According to DFT (PBEsol), Li2BeGeSe4 (I-4, no. 82) has an average electron effective mass of 0.64 m_e.

At the r2SCAN meta-GGA level, InTiGa2 (P4/mmm) shows a density of 7.213 g/cm3, an average nearest-neighbor distance of 2.885 Å, an a-axis lattice constant of 4.183 Å, a lattice parameter c of 3.976 Å and a mean bond length between the In site and its 12 nearest neighbours of 2.910 Å.

According to r²SCAN+rVV10, In2GeCl2Br2 (Immm, no. 71) has an atomic volume of 29.1 Å³/atom.

At the PET-OMat-S (machine-learned potential) level, PbGe13 (I-4m2) (remark: without LO-TO splitting) shows a highest Γ-point phonon frequency of 271 cm⁻¹.

At the DFT-LDA level, Y2Sc2GaN5 (Immm, no. 71) (lattice parameters set to Y2Sc2InN5 values) shows a calculated minimum direct band gap of 0.648 eV.

At the PET-OMAD-S (machine-learned potential) level, SrAuGe3 (I4mm, no. 107) shows a B_0 of 70 GPa.

According to DFT (PBEsol), Zr3C2P (P63/mmc, no. 194) has a room-temperature resistivity of 25.4 μΩ cm.

According to r2SCAN meta-GGA, Y2ZnAl (P4/mmm, no. 123) has a product of resistivity and electron mean free path in the ab plane of 18.07 10⁻¹⁶ Ω m², a product of resistivity and electron mean free path along the c direction of 23.78 10⁻¹⁶ Ω m² and a ΔE (vs. Fm-3m phase) of -2.70 meV atom⁻¹.

At the HSE06 hybrid DFT level, LaLi5F8 (I-4m2, no. 119) shows a calculated band gap of 9.56 eV.

At the vdW-DF-C09 level, IrPt3 (Pmmm) shows an atomic volume of 14.9 Å³/atom.

According to DFT (PBEsol), PdNi2AgSn2 (Cmmm, no. 65) ((100) biaxial strain, ε = +2.4%) has an atomic volume of 17.9 Å³/atom.

At the DFT (PBEsol) level, SrCuIn2Ge (I4mm, no. 107) shows an atomic volume of 22.4 Å³/atom.

According to r2SCAN meta-GGA, Zr2CO (R-3m) (at 4 GPa) has a dilatation ΔV/V of -1.819 %.

At the DFT (PBEsol) level, Heusler HfCu2Al (Fm-3m, no. 225) shows a DOS within ~0.2 eV of E_F of 0.301 states/eV per atom, an average v_F of 7.649 10⁵ m/s, an unscreened plasma energy averaged over polarisation directions of 5.702 eV and a direction-averaged ρλ of 11.62 10⁻¹⁶ Ω m².

At the HSE06 hybrid DFT level, ordered Cd0.75Zn0.25Se0.75Te0.25 (Cm, no. 8) (4.5 GPa) shows a frequency of the lowest Γ-point optical mode (negative values denote imaginary frequencies) of 21.91 cm⁻¹.

According to r²SCAN+rVV10, Ga5N4As (Imm2, no. 44) has a DOS within ~0.2 eV of E_F of 0.051 states/eV per atom.